Calculated properties

We ran r²SCAN ΔSCF on an Al atom (bonded to 8 Ti at 2.69 to 3.12 Å, 1 Hf at 2.79 Å and 1 La at 3.18 Å; bonded to the added La; in the electrode's outer plane) at La on Hf's site (2.7 Å into the amorphous HfO2 from the electrode's outer plane) in a stack of Ti₃AlC(001)/a-HfO₂/Ti₃AlC(001) MIM structure (remark: atoms' shifts narrowly missed their lab check; one small model of the interface; the stack's own moments are left out) and found that its Al 2p CEBE (zero at E_F, scale calibrated to one measured line) is 71.57 eV.